Simulation summary

| Compound | Symmetry | Functional | D_calc [g/cm^3] | avg. NN distance rNN [Å] | Cell parameter a [Å] | c-axis length [Å] | Average Ni-site bond length (11 nearest neighbors) [Å] |
|---|---|---|---|---|---|---|---|
| Ni3Pb2 | R-3m | PBEsol | 12.05 | 2.597 | 5.355 | 19.66 | 2.672 |